Simulation summary

We ran hybrid DFT (HSE06) on Ca₄RuIrRh₂N₄ (No. 69) and found that its formation energy from the elements is -0.56 eV atom⁻¹. When LaInSe2 (R3m) is calculated with SevenNet-l3i5 (machine-learned potential), the formation energy from the elements is -1.33 eV atom⁻¹. When CrAs₂ (chromium diarsenide) (No. 58) is calculated with SevenNet-0 (machine-learned potential) (remark: not the ground state; doubtful: it relaxed to a cell whose proportions differ from the given one's by over 8%), the formation energy from the elements is -0.21 eV atom⁻¹. When TiSi₃C₄ (No. 160) is calculated with hybrid DFT (HSE06) (remark: doubtful: it includes the strain energy of another functional's geometry), the formation energy from the elements is -0.23 eV atom⁻¹. When B₇N₂P₄As (No. 160) is calculated with OFR2 (remark: doubtful: it includes the strain energy of another functional's geometry), the formation energy from the elements is -0.24 eV atom⁻¹. When Mg2Si2P3Bi (C2) is calculated with PET-OMat-S (machine-learned potential), the formation energy from the elements is -0.24 eV atom⁻¹. We ran SCAN on Ba₂ZrMnO₆ (No. 225) (remark: not the ground state; doubtful: it includes the strain energy of another functional's geometry) and found that its formation energy from the elements is -3.18 eV atom⁻¹. When V₃PtN (No. 221) is calculated with hybrid DFT (HSE06), the formation energy from the elements is -0.87 eV atom⁻¹.